DFT results

Q: What does GGA-PBE give for Pt2GeSi (space group P21/m, #11) (+1% biaxial strain in the (010) plane)?
A: The longest distance from Pt to its first shell of neighbours is 3.189 Å and the strain normal to the (010) plane is -1.114 %.

Task: estimate the GGA-PBE result for TiPt3Si3Ge (space group Pm) (+1% uniaxial strain along [010]).
Answer: longest distance from Pt to its first shell of neighbours 2.928 Å and mean transverse strain -0.325 %

Q: What does PBE+D3(BJ) give for HfPtSe4 (space group P2/m) (at 6 GPa)?
A: The longest distance from Pt to its first shell of neighbours is 2.589 Å and the change in volume is -10.58 %.

Task: estimate the PBE+D3(BJ) result for Pt2Ta2SSe7 (space group Pm, #6) (+2.25% biaxial strain in the (001) plane).
Answer: longest distance from Pt to its first shell of neighbours 3.109 Å and strain normal to the (001) plane -2.153 %